DFT results

orthorhombic Ti3Te in Cmcm, no. 63 | LDA | volume: 17.6 Å³ per atom
tetragonal BaAl2GaSi in I4mm, no. 107 | LDA | density of states within about 0.4 eV of the Fermi level: 0.422 states/eV per atom
triclinic AlPS2TeSe in P1, no. 1, 1 + 1 superlattice | PET-OMAD-S (machine-learned potential) | energy of formation: -0.36 eV per atom
monoclinic BeCdSe2 in Cm, no. 8, at 0.5 GPa | PBEsol | theoretical smallest direct gap: 1.501 eV